Calculated properties

Ni(CH3CH(CH2)CH3)Cl adsorbed on Al-terminated Ni2Al3(10-11) was studied in rev-vdW-DF2 (remark: this method missed its lab check), where its formation energy (against Ni(s), CH4(g), HCl(g) and H2(g)) equals -0.38 eV. Within HISS, Cl_O in amorphous In-Ga-Zn-O (In:Ga:Zn = 1:1:2) (O site originally coordinated by two Zn (1.94, 2.00 Å), In (2.12 Å) and Ga (2.14 Å), E_F at the CBM, referenced to ½Cl₂ and ½O₂) (remark: a learned potential made the glass; not checked against measurements; one site in one model; includes a lasting rearrangement of the glass) is found to have a formation energy (charge +1) of 1.99 eV. CH2CHCHCH adsorbed on Hf/N-terminated HfN(100) was studied in RPBE//rev-vdW-DF2 (remark: the same calculation in rev-vdW-DF2 missed its lab check), where its formation energy (against CH4(g) and H2(g)) equals 4.82 eV. Within HISS, an N vacancy close to the Si₃N₄/Al₀.₂₅Ga₀.₇₅N interface for the two polar orientations of Al₀.₂₅Ga₀.₇₅N (5.0 Å into the amorphous Si3N4 from interface 1, the metal face, (0001), of Al0.25Ga0.75N against Si3N4, at a site bonded to 3 Si, Fermi level at the VBM of Al0.25Ga0.75N, against N2 molecules) (remark: one site in one model; includes a wider rearrangement of the stack; the carrier is trapped on other atoms nearby; not checked against measurements) is found to have a formation energy (charge +2) of -4.85 eV. Within optB88-vdW//rev-vdW-DF2, TiO(CH₃CH(CH₃)O) surface species on N/Ti-terminated TiN(100) (remark: the same calculation in rev-vdW-DF2 missed its lab check) is found to have a formation energy (against Ti(s), CH4(g), H2O(g) and H2(g)) of -1.67 eV. Within HSE06, interstitial oxygen in amorphous indium gallium zinc oxide (In:Ga:Zn = 2:3:1) (site whose q = 0 relaxed structure is a peroxide, cation distances 2.09 Å (Ga), 2.26 Å (In) and 2.42 Å (In) for one O, 2.18 and 2.28 Å (both In) for the other, n-type limit with E_F at the CBM, ½O₂ reservoir) (remark: a learned potential made the glass; not checked against measurements, and a related check on crystals missed; one site in one model; includes a lasting rearrangement of the glass) is found to have a formation energy (charge -2) of -1.52 eV. SiH₃SiH₂SiH₂ on the Si-terminated (101̄2) surface of NbSi₂ precovered with 6.5 Br/nm² (A = 1.53 nm²) was studied in rev-vdW-DF2 (remark: this method missed its lab check on clean surfaces; the surface itself rearranges; an adsorbed state may be short-lived), where its formation energy (against SiH4(g) and H2(g)) equals -0.30 eV and its change in adsorption energy from the clean surface (positive if weaker) equals 1.39 eV. a near-interface oxygen interstitial in Al₂O₃/4H-SiC(0001) (5.0 Å into the 4H-SiC from interface 2, the C face, (000-1), of 4H-SiC against Al2O3, bonded to 1 C + 2 Si at charge +2, bonded to 3 Si at charge -2, Fermi level at the VBM of 4H-SiC, against O2 molecules) was studied in HISS (remark: one site in one model; involves a charge that breaks a bond of the interface's own; not checked against measurements), where its formation energy (charge -1) equals 3.27 eV. Within HSE06, substitutional N on the O site in amorphous In-Ga-O (In:Ga = 1:5) (relative to half a molecule each of N₂ and O₂, electron chemical potential at the CBM, O site originally bonded to Ga at 1.84, 1.85 and 2.14 Å) (remark: a learned potential made the glass; not checked against measurements, and a related check on crystals missed; a single hole may be bound too weakly; one site in one model) is found to have a formation energy (charge 0) of 4.38 eV. oxygen vacancy (V_O) close to the interface between amorphous La₂O₃ and amorphous SiO₂ (distance to interface 2 = 1.5 Å, in a-SiO₂, neighbors 1 × La, 2 × Si, E_F − E_VBM(a-La₂O₃) = 0, μ from the O₂ molecule) was studied in HSE06 (remark: one site in one model; includes a wider rearrangement of the stack; not converged with the cell's size; not checked against measurements), where its formation energy (charge +2) equals 0.03 eV, its formation energy (charge +1) equals 2.45 eV and its formation energy (charge 0) equals 5.07 eV. Within HSE06+D3(BJ), interstitial H near the interface of amorphous Al2O3 on SnO(001) (4.9 Å into the amorphous Al2O3 from interface 2, bonded to 1 O at charge +1, bonded to 2 Al at charge -1, Fermi level at the VBM of SnO, against H2 molecules) (remark: one site in one model; not checked against measurements) is found to have a formation energy (charge +1) of 0.53 eV and a formation energy (charge 0) of 2.25 eV. Cp adsorbed on Al-terminated NiAl(100) was studied in rev-vdW-DF2 (remark: this method missed its lab check), where its formation energy (against CH4(g) and H2(g)) equals 3.73 eV. Within rev-vdW-DF2, CH₂CHCC on Si/Ti-terminated Ti₅Si₃(0001) (remark: this method missed its lab check; the program warned about an electronic state) is found to have a formation energy (against CH4(g) and H2(g)) of 3.13 eV. Within optB88-vdW//rev-vdW-DF2, adsorbed atomic C on Si-terminated, (112)-oriented tetragonal WSi₂ predosed with Cl to a coverage of 4.8 × 10¹⁴ atoms/cm² (A = 1.24 nm²) (remark: the same calculation in rev-vdW-DF2 missed its lab check on clean surfaces) is found to have a formation energy (against CH4(g) and H2(g)) of 2.22 eV. Within HSE06, oxygen vacancy in amorphous In–Ga–Mg–O (In:Ga:Mg = 1:1:1) (averaged over 4 sites whose O site has 3 In and 1 Mg neighbours, Fermi energy at the CBM, μ taken from ½O₂) (remark: a learned potential made the glass; not checked against measurements; at some sites another trap is over 1 eV lower) is found to have a formation energy (charge 0) of 3.62 eV. Within HISS, Ga_Si near the a-SiO₂/a-InGaZnO₄ interface (model 2) (2.8 Å into the amorphous SiO2 from interface 1, at a site bonded to 4 O, Fermi level at the VBM of amorphous InGaZnO4, against α-Ga and Si) (remark: one site in one model; a hybrid's energy for a metal is a doubtful reference; not checked against measurements) is found to have a formation energy (charge +1) of 5.12 eV, a formation energy (charge 0) of 6.39 eV and a formation energy (charge -1) of 7.44 eV. Within HISS, nitrogen substituting for oxygen near the interface of amorphous HfO₂ on amorphous InGaZn₄O₇ (1.9 Å into the amorphous InGaZn4O7 from interface 2, at a site bonded to 1 Ga + 1 In + 2 Zn, Fermi level at the VBM of amorphous InGaZn4O7, against N2 molecules and O2 molecules) (remark: one site in one model; a nearby site is lower; a lower state of another sort isn't counted; includes a wider rearrangement of the stack; not converged with the cell's size; not checked against measurements) is found to have a formation energy (charge +5) of -7.49 eV and a formation energy (charge +4) of -4.90 eV. Within rev-vdW-DF2, COOH adsorbate on Ru(101̄5) with a preadsorbed Me-amd density of 2.4 nm⁻² (1.69 nm² cell, Me-amd: N,N'-dimethylacetamidinate) (remark: this method missed its lab check on clean surfaces) is found to have a formation energy (against H2O(g), CH4(g) and H2(g)) of 0.75 eV. the Pt(111) surface with adsorbed Pt(cyclo[CCHCHCHCH])(CH₃)₃ was studied in r2SCAN+rVV10//rev-vdW-DF2 (remark: the same calculation in rev-vdW-DF2 missed its lab check; an adsorbate's ring lies on the surface, and has nearly left its metal; a pose with a barely broken bond is lower; some starts fell apart, so it may be short-lived), where its formation energy (against Pt(s), CH4(g) and H2(g)) equals 7.28 eV. Within r2SCAN, Al₂O₃/In₀.₅Ga₀.₅As(110) with As_Ga near the interface (5.0 Å into the In0.5Ga0.5As from interface 2, the lower (110) face of In0.5Ga0.5As against Al2O3, at a site bonded to 4 As, Fermi level at the VBM of In0.5Ga0.5As, against grey As and α-Ga) (remark: one site in one model; not checked against measurements) is found to have a formation energy (charge +2) of 2.10 eV, a formation energy (charge +1) of 1.95 eV and a formation energy (charge 0) of 2.13 eV. Within r2SCAN+rVV10//rev-vdW-DF2, AlH(CH₃) adsorbed on aluminum-terminated Al₃Ti(110) after deposition of 17.1 at./nm² of aluminum (A = 1.4 nm²) (remark: the same calculation in rev-vdW-DF2 missed its lab check on clean surfaces) is found to have a formation energy (against Al(s) and CH4(g)) of 0.28 eV and a change in adsorption energy from the clean surface (positive if weaker) of 0.50 eV. a vacancy on the Ga site near the interface of SiO₂ on both polar surfaces of Al₀.₂₅Ga₀.₇₅N (5.8 Å into the Al0.25Ga0.75N from interface 1, the metal face, (0001), of Al0.25Ga0.75N against SiO2, at a site bonded to 4 N, Fermi level at the VBM of Al0.25Ga0.75N, against α-Ga) was studied in r2SCAN (remark: one site in one model; the defect moves or rebonds away from this site; includes a wider rearrangement of the stack; not converged with the cell's size; an unsure charge correction; not checked against measurements), where its formation energy (charge +3) equals 6.63 eV. Within r2SCAN+rVV10//rev-vdW-DF2, CH₃CH₂CH₂CH/MoSi₂(110) (tetragonal phase, Mo/Si-terminated) (remark: the same calculation in rev-vdW-DF2 missed its lab check) is found to have a formation energy (against CH4(g) and H2(g)) of 2.38 eV. Within HISS, an O vacancy near the interfaces of Hf₀.₅Zr₀.₅O₂ over SiO₂ on Si(001) (1.7 Å into the amorphous Hf0.5Zr0.5O2 from interface 2, the first interface of SiO2 with Hf0.5Zr0.5O2, at a site bonded to 3 Hf, Fermi level at the VBM of Si, against O2 molecules) (remark: one site in one model; not checked against measurements) is found to have a formation energy (charge +1) of 5.32 eV and a formation energy (charge 0) of 6.15 eV.